## shorted FeCAP made of (001)-oriented Pca21 ZrO$_{2}$ and Mo(110) electrodes, 8 cation planes thick, bcc Mo strained to fit the film, abrupt single-domain model, polarization counted from cubic fluorite, with 1 O removed for each outermost cation at its top interface, polarized toward the top interface, at the interface that the polarization points toward
r²SCAN+rVV10 results
remark: not checked against measurements; the film reconstructed here
distance between the film's outermost cation plane and the first electrode plane: 2.42 Å
corrugation of the electrode plane nearest the film: 0.24 Å
Q$_{Bader}$/A of the electrode's nearer half: -4.84 e/nm²

## amorphous mixed oxide of indium, gallium and zinc in the atomic proportions 2:1:3, O atom (bonded to 2 In, 1 Ga and 1 Zn; 2.77 Å from the defect) at an O vacancy holding one H (charge -1; as H on metal; the missing O was bonded to 2 In and 1 Ga; nearest metals In at 1.9 Å, Ga at 1.9 Å, In at 2.4 Å, Zn at 2.6 Å and Zn at 3.3 Å)
HSE06 on r²SCAN geometries results
remark: such values missed their lab check; a learned potential made the glass; it may ionize in a larger cell; metals trap two of the electrons, and in HSE06 such forms are almost never as stable as charge +1
NQCC C_Q for ¹⁷O: -2.64 MHz

## alpha-Al2O3 in R-3c, Zn on Al's site next to interstitial H, charge -1, spin 1/2, about C3 symmetry, nucleus: Al with 6 O at 1.88 to 1.97 Å and 1 H at 1.95 Å, 1.95 Å from the atom with the most spin
r²SCAN on HSE06 geometries results
remark: this charge is never the stable one; the isotropic part lacks core polarization
²⁷Al isotropic hyperfine coupling constant: -25.8 MHz
²⁷Al dipolar hyperfine coupling b (A$_{∥}$ = a$_{iso}$ + 2b): 2.36 MHz

## amorphous GaZnO_x (Ga/Zn = 5/1), O atom (bonded to 3 Ga; 3.71 Å from the defect) at an O vacancy holding one H (charge +1; as H on metal; the missing O was bonded to 3 Ga; nearest metals Ga at 1.8 Å, Ga at 2.1 Å, Ga at 2.9 Å, Ga at 3.1 Å and Ga at 3.7 Å)
LAK on r²SCAN geometries results
remark: such values missed their lab check; a learned potential made the glass; includes a lasting rearrangement of the glass
NQCC C_Q for ¹⁷O: 5.93 MHz

## amorphous InGaO_x (In/Ga = 1/5), Ga atom (bonded to 4 O; 3.81 Å from the defect) at interstitial H (charge +1; as a hydroxyl; nearest metals Ga at 2.5 Å, Ga at 2.6 Å, In at 2.8 Å, Ga at 2.8 Å and In at 2.9 Å)
DFT (r2SCAN) results
remark: not checked against measurements; a learned potential made the glass; without the cell's charged background, about 0.2 eV higher per unit of positive charge; with the core hole its sign may differ
initial-state Ga 1s core-level binding energy shift relative to the Ga average in the defect-free film: -0.15 eV
Ga 1s binding energy shift in the initial-state approximation, relative to the same atom without the defect: -0.01 eV

## In$_{2}$O$_{3}$(111) (bixbyite, clean surface), F atom (in F5Mo; bonded to Mo; one of 2 alike) of reacted MoF6 (split into F5MoO (with O from the slab, on In) and F (on In)), adsorbate coverage of 0.56 per nm²
HSE06 ΔSCF on r²SCAN+rVV10 geometries results
remark: not checked against measurements; other products may be lower; less sure, as electrons probably drifted into a level that the hole pulls down
F 1s XPS chemical shift referenced to the F atom bonded to Mo in the free MoF$_{6}$ molecule: -1.98 eV

## reaction cyclo[C(CH)CHCHCHCH]* → cyclo[CCHCHCHCH]* + CH* on Si-terminated HfSi(210) (axes b < c < a)
RPBE//rev-vdW-DF2 results
remark: not checked against measurements
ΔE$_{rxn}$ (species adsorbed separately): -0.24 eV

## 3C-SiC in F-43m, Re on Si's site, charge +1, 2 unpaired electrons, no free-carrier scattering, 1e20 defects/cm³
r²SCAN + T-matrix and Boltzmann transport results
remark: this method missed its lab check on dopants that give free carriers; leaves out scattering by the defect's spin or reorientation
κ$_{lat}$ at 300 K with the defects modeled as pure mass disorder: 176 W/mK

## one V atom on free-standing pristine monolayer 1T-SnS2
rev-vdW-DF2 on r²SCAN+rVV10 geometries results
remark: the same calculation in r2SCAN+rVV10 missed its lab check; may not be converged; a lower state that displaces an atom of the sheet isn't counted
E$_{bind}$ at the most favourable binding site, free-atom reference, positive when bound: 5.04 eV

## ligand swap between (COD)Pt(CH$_{3}$)$_{2}$ and Zn(C$_{2}$H$_{5}$)$_{2}$ in the gas phase, forming (COD)Pt(C$_{2}$H$_{5}$)(CH$_{3}$) + Zn(C$_{2}$H$_{5}$)(CH$_{3}$), cod: 1,5-cyclooctadiene
ωB97X-D3(BJ) results
new Pt–C bond length in the first product: 2.06 Å
MBO(Pt–C) for the new bond in the first product: 0.90
net atomic charge of Pt in the first product by Hirshfeld partitioning: 0.36 e
length of the newly formed Zn–C bond in the second product: 1.94 Å
Mayer bond order between the newly bonded Zn and C atoms in the second product: 1.01
net charge on Zn in the second product from Hirshfeld population analysis: 0.48 e

## amorphous InZnO_x (In/Zn = 1/5), O atom (bonded to 2 In and 2 Zn; 2.68 Å from the defect) at an O vacancy holding two H (charge 0; as two H on metals; the missing O was bonded to 2 In and 2 Zn; nearest metals Zn at 1.9 Å, In at 2.2 Å, In at 2.5 Å, Zn at 2.7 Å and Zn at 3.6 Å)
DFT (r2SCAN) results
remark: such values missed their lab check; a learned potential made the glass
NQCC C_Q for ¹⁷O: 3.30 MHz
quadrupole asymmetry parameter η: 0.15

## GaAs, manganese-for-gallium substitution (MnGa), charge 0, spin 2, about C3v symmetry, nucleus: As with 3 Ga at 2.43 to 2.44 Å and 1 Mn at 2.50 Å, 2.5 Å from the atom with the most spin, mean of 3 alike
hybrid DFT (HSE06) results
⁷⁵As NQCC: -89.8 MHz
η: 0.19
Voronoi atomic spin population ρ: -0.028 electrons
PAW-sphere p spin population of the atom: -0.039 electrons
d-projected spin magnetization within the atom's PAW sphere: 0.004 electrons

## β-Si3N4(0001) with 6.0 NH2 and 6.0 NH per nm², then modified (NH2 replaced by Cl: 0.7 per nm²), recoil ejection of SiCl from the surface, SiCl launched outward along the surface normal with 37.37 eV, all its atoms at one velocity, 3 Si-N surface bonds, Si 2.30 Å below the highest atom, 1.50 nm² cell at 0 K, single run, the outgoing fragment being the kicked atoms with any ligands still hanging on, minus any that broke away
r²SCAN molecular dynamics results
F$_{restore}$ on the departing fragment, t = 39.71 fs: 3.56 eV/Å
F$_{restore}$ on the departing fragment, t = 46.35 fs: 2.89 eV/Å
F$_{restore}$ on the departing fragment, t = 54.13 fs: 1.99 eV/Å
F$_{restore}$ on the departing fragment, t = 96.87 fs: 0.12 eV/Å

## silylation channel of the gas-phase GeH$_{4}$ + SiH$_{2}$Cl$_{2}$ reaction leading to GeH$_{3}$SiHCl$_{2}$ + H$_{2}$
transition-state theory with Eckart tunneling on PW6B95-D3(BJ)//ωB97X-D3(BJ) results
remark: not checked against measurements
log10 k$_{HPL}$ at 100 °C (k in cm³/molecule/s): -47.9
log10 k$_{HPL}$ at 200 °C (k in cm³/molecule/s): -40.6
log10 k$_{HPL}$ at 300 °C (k in cm³/molecule/s): -35.7
log10 k$_{HPL}$ at 400 °C (k in cm³/molecule/s): -32.2

## alpha-quartz SiO2 in P3221, Ga on Si's site next to interstitial Cu, charge +1, spin 1/2, about C1 symmetry, nucleus: Ga with 4 O at 1.74 to 1.91 Å, part of the defect, 2.8 Å from the atom with the most spin
hybrid DFT (HSE06) results
remark: the isotropic part lacks core polarization
principal value of A(⁶⁹Ga) closest to zero: -10.8 MHz
gallium-69 hyperfine parameter along the principal axis of second-strongest coupling: -12.2 MHz
⁶⁹Ga principal hyperfine coupling constant (largest in magnitude): -12.5 MHz

## SiH$_{3}$ on the Si-terminated tetragonal MoSi$_{2}$(112) surface at an initial Br coverage of 6.5 atoms/nm², lateral cell area: 1.24 nm²
optB88-vdW//rev-vdW-DF2 results
remark: the same calculation in rev-vdW-DF2 missed its lab check on clean surfaces; the surface itself rearranges; the layer rearranges into a higher form than its reference, and a lower one may exist; the layer has a lower arrangement that the search missed
ΔE$_{f}$ [SiH$_{4}$(g)/H$_{2}$(g) reference]: -0.10 eV
adsorption energy penalty vs. the clean surface (positive = weaker binding): 0.71 eV

## ScF$_{3}$ in its bulk form in Pm-3m, etch reaction ScF3(s) + 3 NH3(g) → Sc(NH2)3(g) + 3 HF(g)
HSE06-D3(BJ)//r²SCAN+rVV10 results
remark: only r2SCAN+rVV10 has a lab check's verdict
energy change of the overall reaction per etched atom: 7.66 eV

## ordered Hf$_{0.5}$Zr$_{0.5}$O$_{2}$ in Pc, pair made of a strontium-for-hafnium substitution and a titanium-for-hafnium substitution (SrHf–TiHf), polar orthorhombic phase, Hf and Zr in alternate (001) planes, charge -1, spin 1/2, about C1 symmetry, nucleus: Hf with 7 O at 2.04 to 2.27 Å, 3.14 Å from the atom with the most spin
PBEsol on HSE06 geometries results
remark: this charge is never the stable one; the isotropic part lacks core polarization
A$_{iso}$(¹⁷⁷Hf): -5.74 MHz
¹⁷⁷Hf dipolar HFC A$_{dip}$ (A∥ = A$_{iso}$ + 2A_dip): -0.21 MHz

## C in Fd-3m, interstitial Na at the 30° Shockley partial, Burgers vector 1/6⟨112⟩, line along ⟨110⟩, glide plane (111), core structure: glide set, with its core atoms paired along the line, one defect per 10.1 Å of line
HSE06 on r²SCAN geometries results
remark: not checked against measurements
most stable charge state at the dislocation core with the Fermi level at mid-gap: 1 e
equilibrium charge state q in the bulk for E$_{F}$ = E$_{VBM}$ + E$_{g}$/2: 1 e
(+1/0) transition level above the bulk valence band maximum for the defect at the dislocation core: 3.46 eV
(0/-1) transition level above the bulk valence band maximum for the defect at the dislocation core: 4.17 eV
charge transition level ε(+1/0) in the bulk, relative to the VBM: 3.85 eV
charge transition level ε(0/-1) in the bulk, relative to the VBM: 4.44 eV

## amorphous In-Ga oxide (In:Ga = 1:1), H atom (neighbours Ga at 1.57 Å (which has 3 O); nearest O at 2.61 and 2.74 Å) at an O vacancy holding one H (charge 0; as H on metal; the missing O was bonded to 3 In and 1 Ga; nearest metals Ga at 2.1 Å, In at 2.5 Å, In at 2.7 Å, In at 3.2 Å and In at 3.2 Å)
LAK on r²SCAN geometries results
remark: a learned potential made the glass; this form is never the stable one in HSE06
s-channel spin population in the atom's projector augmented-wave sphere: 0.007 electrons

## second transition state in the aqueous cleavage of the Si-O bond of SiF3-OGa(OH)2(H2O) (a cluster model of a silicate of Ga) by OH⁻, 3 further explicit waters, etchant at 1 mol/L, associative path; at this point: H transfer
B3LYP-D4/C-PCM results
Si(central)–O(leaving) bond length: 1.626 Å
imag. freq. (abs. value): 659 cm-1

## activated complex through which WOF$_{4}$ and BCl$_{3}$ exchange ligands in the gas phase to form WOClF$_{3}$ and BCl$_{2}$F, reaction step 1 of 2 on the singlet potential energy surface
ωB97X-D3(BJ) results
boron–fluorine distance for the bond that the reaction forms: 1.78 Å
B–F Mayer BO (bond made in the reaction): 0.42

## amorphous ZrO2, reaction Zr-O + H2S → Zr-SH + H-O of one molecule with one Zr-O bond, at one 2.18 Å bond picked as typical, with the attacked Zr bonded to 7 O, and the leaving O to 3 Zr at angles of 102° and 103° to the bond
PBE0-D3(BJ) on r²SCAN+rVV10 geometries results
remark: not checked against measurements; a learned potential made the glass; other bonds change too; the search is unsure in glasses with a metal
reactant complex energy with respect to the isolated molecule and the empty glass: 3.28 eV

## HfO2 in Pca21, Sr on Hf's site next to Sr on Hf's site, charge 0, spin 1, about C1 symmetry, nucleus: Hf with 7 O at 2.02 to 2.27 Å, 4.01 Å from the atom with the most spin
DD-PBE0 on HSE06 geometries results
remark: the electron may be partly the host's own
Voronoi atomic spin population ρ: 0.011 electrons